(100) silicon with a 2×1 dimer reconstruction and every dimer atom singly F-terminated, etch step (*Si)SiF3 + HCl(g) → *SiH + SiClF3(g) (HCl breaking the last Si-Si back bond; once the site has reacted with 2 F2), 1.18 nm² surface cell; r²SCAN+rVV10; Si-Cl distance at the transition state (a bond that the reaction forms): 2.81 Å; Si-H distance at the transition state (a bond that the reaction forms): 1.85 Å; Cl-H distance at the transition state (a bond that the reaction breaks): 1.74 Å; Si-Si distance at the transition state (a bond that the reaction breaks): 2.67 Å; lower bound on the transition state's imaginary frequency: 754 cm-1